Calculated properties

According to r2SCAN, Sr4Fe9O17 (space group C2) has a net moment of 0.18 μB per atom.
At the PBE level, Fe2PtCo (space group Pmmm) shows a net moment of 1.82 μB per atom.
At the r2SCAN level, trigonal K3CrV2O8 (space group P-3m1, no. 164) shows a net moment of 0.00 μB per atom.
According to PBE+U, CsAg3Co4F12 (space group Amm2) has a net moment of 0.00 μB per atom.